Computed values

Q: What does LDA give for a Cu atom occupying a Ni lattice site in Ni4PtMo (F-43m, no. 216) (1/16 substitution)?
A: The density of states within about 0.4 eV of the Fermi energy is 1.006 states/eV per atom.

Q: What does HSE06 give for a neutral vacancy on the Ti sublattice in W2Ti (I4/mmm, no. 139) (supercell of 27 atoms)?
A: The density of states within about 0.4 eV of the Fermi energy is 0.741 states/eV per atom.

Q: What does r2SCAN+D3(BJ)-ATM give for a neutral vacancy on the W sublattice (next to 3 Mo, 3 Ta and 2 W) in Mo4W3Ta4 (C2/m, no. 12) (supercell of 44 atoms)?
A: The density of states within about 0.4 eV of the Fermi energy is 0.599 states/eV per atom.

Task: estimate the r2SCAN+SOC result for a Hf atom occupying a Zr lattice site (3-fold site) in 312 MAX phase Zr3C2Sn (1/18 substitution).
Answer: density of states within about 0.4 eV of the Fermi energy 0.263 states/eV per atom